DFT results

Within DD-r2SCAN, Si on Ga's site next to interstitial F in InGaZnO4 (space group P2/m) (with its cations ordered, net spin 1 μB at charge +1 and 0 μB at charge 0, in a metastable form at charge 0) (remark: the same atoms are lower as another defect; one vibration describes it poorly; such values missed their lab check) is found to have a Huang Rhys factor (charge +1, from the geometry of charge 0) of 59, an effective phonon energy (charge +1, along the +1/0 configuration coordinate) of 20 meV, a Huang Rhys factor (charge 0, from the geometry of charge +1) of 56, an effective phonon energy (charge 0, along the +1/0 configuration coordinate) of 33 meV and an emission width at 0 K (electron capture at charge +1) of 0.41 eV.
Within r2SCAN meta-GGA, Fe(i) in monoclinic HfO2 (space group P2_1/c) (net spin 3 μB at charge +1 and 2 μB at charge 0) (remark: one vibration describes it poorly; such values missed their lab check) is found to have a Huang Rhys factor (charge +1, from the geometry of charge 0) of 51, an effective phonon energy (charge +1, along the +1/0 configuration coordinate) of 13 meV, a Huang Rhys factor (charge 0, from the geometry of charge +1) of 49 and an effective phonon energy (charge 0, along the +1/0 configuration coordinate) of 17 meV.
Within DD-r2SCAN, a Na(i)-Ge(Si) pair in α-quartz SiO2 (net spin 0 μB at charge +1 and 1 μB at charge 0, in a metastable form at charge +1) (remark: one charge is never the lowest (negative U); one vibration describes it poorly; such values missed their lab check) is found to have a Huang Rhys factor (charge +1, from the geometry of charge 0) of 130, an effective phonon energy (charge +1, along the +1/0 configuration coordinate) of 22 meV, an effective phonon energy (charge 0, along the +1/0 configuration coordinate) of 28 meV and an emission width at 0 K (hole capture at charge 0) of 0.67 eV.
Sb(Zn) in ZnTe (net spin 0 μB at charge +1 and 1 μB at charge 0) was studied in r2SCAN meta-GGA (remark: one vibration describes it poorly; such values missed their lab check), where its Huang Rhys factor (charge +1, from the geometry of charge 0) equals 69, its effective phonon energy (charge +1, along the +1/0 configuration coordinate) equals 9 meV, its Huang Rhys factor (charge 0, from the geometry of charge +1) equals 110, its effective phonon energy (charge 0, along the +1/0 configuration coordinate) equals 6 meV and its emission width at 0 K (hole capture at charge 0) equals 0.09 eV.
Within DD-r2SCAN, a H(i)-Zn(Al) pair in α-Al2O3 (space group R-3c) (net spin 2 μB at charge +2 and 1 μB at charge +1) (remark: it has rearranged away from the named sites; one vibration describes it poorly; such values missed their lab check) is found to have a Huang Rhys factor (charge +2, from the geometry of charge +1) of 66, an effective phonon energy (charge +2, along the +2/+1 configuration coordinate) of 22 meV, a Huang Rhys factor (charge +1, from the geometry of charge +2) of 63, an effective phonon energy (charge +1, along the +2/+1 configuration coordinate) of 21 meV and an emission width at 0 K (electron capture at charge +2) of 0.56 eV.
S on C's site next to interstitial C in 4H-SiC (space group P63mc) (on the hexagonal site of C, net spin 1 μB at charge +1 and 0 μB at charge 0, in a metastable form at charge +1) was studied in HISS (remark: it has rearranged away from the named sites; one vibration describes it poorly; such values missed their lab check), where its Huang Rhys factor (charge +1, from the geometry of charge 0) equals 22, its effective phonon energy (charge +1, along the +1/0 configuration coordinate) equals 36 meV, its Huang Rhys factor (charge 0, from the geometry of charge +1) equals 16, its effective phonon energy (charge 0, along the +1/0 configuration coordinate) equals 58 meV and its emission width at 0 K (hole capture at charge 0) equals 0.29 eV.
Within HSE06 hybrid DFT, a V(As)-B(Ga) pair in GaAs (net spin 1 μB at charge 0 and 0 μB at charge -1, in a metastable form at charge 0) (remark: the same atoms are lower as another defect; a lower electronic state was found; the pair isn't bound at some charges; one vibration describes it poorly; such values missed their lab check) is found to have a Huang Rhys factor (charge 0, from the geometry of charge -1) of 43, an effective phonon energy (charge 0, along the 0/-1 configuration coordinate) of 8 meV, a Huang Rhys factor (charge -1, from the geometry of charge 0) of 35, an effective phonon energy (charge -1, along the 0/-1 configuration coordinate) of 14 meV and an emission width at 0 K (hole capture at charge -1) of 0.12 eV.
Cl on O's site in monoclinic ZrO2 (space group P21/c) (on the O site with 3 Zr neighbours at a mean 2.09 Å, net spin 0 μB at charge +3 and 1 μB at charge +2, in a metastable form at charge +2) was studied in DD-r2SCAN (remark: it has rearranged away from the named sites; the same atoms are lower as another defect; one charge is never the lowest (negative U); one vibration describes it poorly; from an extrapolated curve; such values missed their lab check), where its Huang Rhys factor (charge +3, from the geometry of charge +2) equals 54.